First-principles data

| Compound | Case | Theory | Remark | Quadrupole coupling C_Q of ¹⁷O [MHz] |
|---|---|---|---|---|
| low-density a-InGaZnO₄ model with ρ = 5.24 g·cm⁻³ | O atom (bonded to 2 Ga and 2 Zn at 1.89 to 2.10 Å), defect-free, quenched sample 2 | LAK on r²SCAN geometries | such values missed their lab check; a learned potential made the glass | -2.86 |